Calculations on a surface Ni atom (bonded to 4 Si, and to Cl and W of the adsorbate; 0.4 Å above the adsorbate-free surface's top heavy atom) beside reacted WCl6 (split into Cl4W (on Ni and Si) and 2 × Cl (on Si)) on bare NiSi(010), in the setting Pnma, whose b is the shortest axis (coverage 0.89 per nm²) with r2SCAN+rVV10 (remark: the thin slab distorts; the surface is metastable, as it has a lower form; other products may be lower) yield a shortest Ni-Si bond distance of 2.28 Å, a maximum Ni–Si bond length of 2.40 Å, a bond length between surface Ni and adsorbate Cl of 2.26 Å and a bond length between surface Ni and adsorbate W of 2.72 Å.